[r2SCAN+rVV10] bare AlN(000-1)-2×2 surface with Al adatoms, reaction N2H4(g) → N2H3* + H* (dissociative adsorption; N2H3 goes to the Al adatom and H to the N rest atom) at an adatom and the nearest rest atom (bare Al and bare N), slab model with a 1.00 nm² lateral cell: Bader charge on the reacting Al atom in the transition state = 2.43 e, Bader charge on the reacting H atom in the transition state = 0.47 e
[r2SCAN+rVV10] β-Si3N4(0001) surface with 6.0 NH2/nm² and 6.0 NH/nm², reaction N-H* + AlH3(NEtMe2) → N-AlH2(NEtMe2)* + H2 (first ligand exchange), simulation box cross-sectional area: 1.50 nm2 (remark: charges from the smooth valence density): net Bader charge of the reacting Al at the TS = 2.29 e